First-principles data

Sr3CaHf4O12 in Pm, electrons by HSE06 with spin–orbit coupling => (PF/τ)_max (300 K) 7.5 ×10¹⁰ W/(m K² s), (PF/τ)_max (600 K) 28 ×10¹⁰ W/(m K² s), (PF/τ)_max (900 K) 53 ×10¹⁰ W/(m K² s)